Simulation summary

At the r2SCAN level, BaPdZnIn (R3m) (on the lattice of BaAuZnIn) (remark: without LO-TO splitting) shows a maximum zone-center phonon frequency (no LO-TO splitting) of 162 cm⁻¹.

According to PBEsol, the zirconium cobalt phosphide ZrCo2P2 (P-3m1, No. 164) has an elastic constant C33 of 298.8 GPa, an elastic constant C44 of 105.3 GPa, an intraband plasma frequency ω_p (isotropic average) of 4.044 eV, an ab-plane unscreened plasma frequency of 3.833 eV, a bare c-axis plasma frequency ω_p,c of 4.436 eV and a product of resistivity and electron mean free path, averaged over directions of 10.12 10⁻¹⁶ Ω m².

At the r2SCAN level, intermetallic CuAuAg4 (C2/m, No. 12) shows a V/N of 16 Å^3/atom.

According to rev-vdW-DF2, r-BS has a V/N of 14 Å^3/atom.

According to TM, Li2PbF6 (P-31m) has a V/N of 11 Å^3/atom.

At the PBEsol level, the hafnium tin selenide Hf2SnSe6 (P-3m1, No. 164) (remark: doubtful: it includes the strain energy of another functional's geometry) shows an E_form of -1.0 eV/atom.

At the PBEsol0 level, KGeO6I (P312) shows a calculated energy gap of 5.7 eV.

At the HSE06+BSE level, Na2CaGeCl6 (R3, No. 146) (under an applied pressure of 2 GPa) shows a lowest direct exciton binding energy of 0.805 eV, an excitation energy of the lowest-lying bright excitonic state of 4.287 eV and an index of refraction at 589 nm (excitons included) of 2.036.